According to r²SCAN+SOC, LiRhZn (space group Pm, No. 6) has a density of electronic states g(E) within roughly 0.4 eV on either side of the Fermi level of 0.538 states/eV per atom.
At the SevenNet-l3i5 (machine-learned potential) level, InCrO2 (space group R-3m, No. 166) (remark: without LO-TO splitting) shows a highest Γ-point phonon frequency of 517 1/cm.